Calculated properties

* F at the fcc Cu Σ17(410)[001] symmetric tilt grain boundary, substituting on the most open Cu site, one solute atom per 0.79 nm²: r2SCAN (remark: this method missed its lab check) impurity segregation energy with respect to the substitutional position in bulk Cu (negative = attractive) -0.57 eV
* Sc at the coincidence interface of Cu(111) with β-Si3N4(0001), most stable interstitial site, one solute atom per 0.50 nm², matched at 9:1 surface cells, rotated by 0°, Si3N4 strained by -0.3% and -0.3%: r2SCAN (remark: not checked against measurements; an idealized interface, with no sites tried inside the Si3N4) impurity segregation energy with respect to the substitutional position in bulk Cu (negative = attractive) -1.47 eV